compound; case; theory; remark; result
methylated a-SiO2 representing SiOCH, with surface densities of 2.8 nm⁻² for Si-CH3 and 1.4 nm⁻² for OH; reaction OH* + MeSO3H → O3SMe* + H2O (MeSO3H = methanesulfonic acid), 1.45 nm² supercell, gas pressure 10 Pa; transition-state theory on ωB97M-V//r2SCAN+rVV10; "r2SCAN+rVV10 missed its lab check on sticking probabilities; a higher saddle may lie on the way; a lower path may exist; one patch of a glass that a learned potential made; the saddle covers only part of the step; the slab may have a lower form"; "Arrhenius activation energy of the surface reaction starting from the adsorbed state at 250 °C 0.93 eV; log10(k/s⁻¹) from the adsorbed state at 250 °C 3.4; log10 of the back-reaction rate constant in s⁻¹ at 250 °C 4.7; log10 of the reactive uptake coefficient at 250 °C -5.7"
amorphous Al2O3 with 7.2 OH/nm²; "reaction [C6H5S]* + MoCl5 → Cl* + [C6H5S]MoCl4 at a full inhibitor layer of benzenethiol (bound by PhSH + OH* → C6H5S* + H2O; 2.7 per nm²), less one molecule per cell,, 1.11 nm² supercell, gas pressure 10 Pa"; transition-state theory on rev-vdW-DF2//r2SCAN+rVV10; "not checked against measurements; an unconfirmed saddle; one patch of a glass that a learned potential made; the slab has a lower form; with estimated vibrations"; "Arrhenius activation energy of the surface reaction starting from the adsorbed state at 400 °C 0.67 eV; log10(k/s⁻¹) from the adsorbed state at 400 °C 8.2; log10 of the back-reaction rate constant in s⁻¹ at 400 °C 8.9; log10 of the reactive uptake coefficient at 400 °C -0.6"
amorphous TiO2 with 4.1 OH/nm²; reaction O-H* + Ru(C6H6)(chd) → O-Ru(C6H6)(chd·H)* (Ru(C6H6)(chd) = (benzene)(1,3-cyclohexadiene)ruthenium), 1.46 nm² supercell, gas pressure 10 Pa; transition-state theory on HSE06-D3(BJ)//r2SCAN+rVV10; "r2SCAN+rVV10 missed its lab check on sticking probabilities; a lower path may exist; one patch of a glass that a learned potential made"; "Arrhenius activation energy of the surface reaction starting from the adsorbed state at 250 °C 0.42 eV; log10(k/s⁻¹) from the adsorbed state at 250 °C 7.8; log10 of the back-reaction rate constant in s⁻¹ at 250 °C 7.5; lg(r_f / s⁻¹) per site, reverse reaction excluded, T = 250 °C 4.1"
bare Pt(111); "reaction MoCl5 → MoCl4* + Cl* at a full inhibitor layer of bis(dimethylamino)dimethylsilane (bound by SiMe2(NMe2)2 → SiC6H17N2* + ½ H2; 1.2 per nm²), less one molecule per cell,, 1.67 nm² cell, gas at 10 Pa"; transition-state theory on rev-vdW-DF2//r2SCAN+rVV10; "not checked against measurements; its electronic state is in doubt; with estimated vibrations"; "Arrhenius activation energy of the surface reaction starting from the adsorbed state at 400 °C 0.31 eV; log10(k/s⁻¹) from the adsorbed state at 400 °C 10.9; lg(r_f / s⁻¹) per site, reverse reaction excluded, T = 400 °C 4.1"
clean W(110); "reaction [C5H4N]* + Mo(CO)6 → [C5H4N]Mo(CO)5* + CO at a full inhibitor layer of pyridine (bound by pyridine → C5H4N* + ½ H2; 4.7 per nm²), 1.48 nm² supercell, gas pressure 10 Pa"; transition-state theory on optB88-vdW//r2SCAN+rVV10; "not checked against measurements; a higher saddle may lie on the way; with estimated vibrations"; "Arrhenius activation energy of the surface reaction starting from the adsorbed state at 250 °C 3.14 eV; log10(k/s⁻¹) from the adsorbed state at 250 °C -20.3; log10 of the back-reaction rate constant in s⁻¹ at 250 °C 4.3; log10 of the reactive uptake coefficient at 250 °C -32.6"
Mo native oxide, modeled as a-MoO3 with 4.1 OH/nm²; "reaction O-H* + MoCl5 → O-MoCl4* + HCl at a full inhibitor layer of butanethiol (bound by BuSH + OH* → C4H9S* + H2O; 4.1 per nm²), less one molecule per cell,, 1.46 nm² supercell, gas pressure 10 Pa"; transition-state theory on rev-vdW-DF2//r2SCAN+rVV10; "not checked against measurements; from a constrained structure, not a true saddle; one patch of a glass that a learned potential made; the products lie above the transition state; with estimated vibrations"; "Arrhenius activation energy of the surface reaction starting from the adsorbed state at 400 °C 0.44 eV; log10(k/s⁻¹) from the adsorbed state at 400 °C 10.3; log10 of the reactive uptake coefficient at 400 °C -2.2"
amorphous Ta2O5 with 4.7 OH/nm²; "reaction [C6H5N]H* + Ru(EtCp)2 → [C6H5N]Ru(EtCp)* + EtCpH (Ru(EtCp)2 = bis(ethylcyclopentadienyl)ruthenium) at a full inhibitor layer of aniline (bound by aniline + OH* → C6H6N* + H2O; 3.9 per nm²), 1.27 nm² supercell, gas pressure 10 Pa"; transition-state theory on HSE06-D3(BJ)//r2SCAN+rVV10; "not checked against measurements; a higher saddle may lie on the way; a spectator ligand has slipped on or left its metal; an unconfirmed saddle; one patch of a glass that a learned potential made; the slab has a lower form; with estimated vibrations"; "Arrhenius activation energy of the surface reaction starting from the adsorbed state at 250 °C 4.09 eV; log10(k/s⁻¹) from the adsorbed state at 250 °C -27.3; log10 of the back-reaction rate constant in s⁻¹ at 250 °C 7.9; log10 of the reactive uptake coefficient at 250 °C -38.9"
amorphous Si3N4 with 4.3 NH2 and 4.3 NH per nm²; "reaction C6H4N3* + H2O → benzotriazole + OH* at a full inhibitor layer of benzotriazole (bound by benzotriazole + NH2* → C6H4N3* + NH3; 3.4 per nm²), 1.16 nm² cell, gas at 10 Pa"; transition-state theory on optB88-vdW//r2SCAN+rVV10; "r2SCAN+rVV10 missed its lab check on layers' densities and losses; its edge-sharing tetrahedra may be unusually reactive; one patch of a glass that a learned potential made; the saddle covers only part of the step; the slab has a lower form; the top comes before the co-reactant splits"; "Arrhenius activation energy of the surface reaction starting from the adsorbed state at 250 °C 1.73 eV; log10(k/s⁻¹) from the adsorbed state at 250 °C -5.5; log10 of the back-reaction rate constant in s⁻¹ at 250 °C -5.5; log10 of the reactive uptake coefficient at 250 °C -16.0"